## ZrPtO4 (space group I41md, No. 109)
TM results
volume: 12 Å³ per atom

## Ti5Ir3 (space group Im-3m, No. 229)
WC results
density of states within about 0.2 eV of the Fermi energy: 0.940 states/eV per atom

## ordered LiBa0.5Sr0.25Ca0.25P (space group C2/m, No. 12), +1.5% [100] uniaxial strain
DFT-PBEsol results
remark: doubtful
average electron effective mass: 0.46 m_e

## LuBi (lutetium bismuthide) (space group Pm-3m, No. 221)
rMS-RPBEl results
volume: 27 Å³ per atom

## KInCl3 (space group R3, No. 146)
r²SCAN0 results
calculated band gap Eg: 4.3 eV

## La3Zn4Sn2 (space group C2/m, No. 12)
DFT-r2SCAN results
density of states within about 0.2 eV of the Fermi energy: 0.489 states/eV per atom

## In2Te3 (indium(III) telluride) (space group Fdd2, No. 43)
DFT-PBEsol results
density of states within about 0.2 eV of the Fermi energy: 0.225 states/eV per atom

## Mg6SnO8 (space group Fm-3m, No. 225), (001) biaxial strain, ε = +1.5%
DFT-PBEsol results
strain energy Es: 3.194 meV/atom
average in-plane normal stress (+ tensile, − compressive): 3.434 GPa

## In4P2BiSb (space group Pmm2, No. 25), -1% [100] uniaxial strain
DFT-HSE06 results
calculated band gap Eg: 0.0 eV

## KLiCd3O4 (space group Cm, No. 8)
MACE-MPA-0+D3(BJ) (machine-learned potential) results
remark: without LO-TO splitting
top zone-centre optical mode: 498 cm-1

## Ba2Ag2HfSe4S (space group Cm, No. 8)
DFT-r2SCAN results
calculated minimum direct energy gap: 0.745 eV

## Zn4O3S (space group I-42m, No. 121), +0.8% [110] uniaxial strain
DFT-PBEsol results
hole effective mass (harmonic mean over directions): 0.371 m_e
strain energy Es: 0.252 meV/atom
tension-positive uniaxial stress: 0.814 GPa

## Cs2LiMnCl6 (space group Fm-3m, No. 225)
optPBE-vdW results
magnetization M: 0.4 μB per atom

## GeIn2S2Te2 (space group Pmm2), at 0.5 GPa
r²SCAN+D3(BJ) results
density of states within about 0.4 eV of the Fermi energy: 0.256 states/eV per atom

## MnIrO4 (space group P2/m, No. 10), (100) in-plane biaxial strain of +2%, no out-of-plane cell relaxation
DFT-HSE06 results
remark: doubtful
calculated band gap Eg: 0.0 eV

## Hf3CN2 (space group C2/m, No. 12)
TPSS results
density of states within about 0.4 eV of the Fermi energy: 0.259 states/eV per atom